formula  space group  system  functional  result
Na4AuCd  I422  wavelength: 633, thickness: 10  PBEsol, from the optical spectrum  plasma energy of the free electrons 5.79 eV
CsBi(SO4)2  P-3, no. 147  -  DFT-HSE06  calculated band gap 6.11 eV